First-principles data

Task: estimate the HSE03 result for NiZn8 (I4/mmm).
Answer: density of states within about 0.2 eV of the Fermi level 0.246 states/eV per atom